Simulation summary

Calculations on polar orthorhombic (Pca21) HfO2 with Ba on 3.12% of the cation sites and Nb on 6.25% of the cation sites (stress-free, one quasi-random Hf29Nb2BaO64 cell, uniform polarization reversal through the tetragonal structure) with HSE06 on r2SCAN+rVV10 geometries yield a calculated band gap Eg (at the transition state) of 4.77 eV. With a collision-limit estimate on CCSD(T)//PBE0-D3(BJ), we obtain for the gas-phase reaction Sb(CF3)3 → Sb(CF3)2 + CF3 (remark: not checked against measurements) an upper bound on log10(k∞/s⁻¹) at 300 °C of -0.6 and an upper bound on log10(k∞/s⁻¹) at 400 °C of 2.4.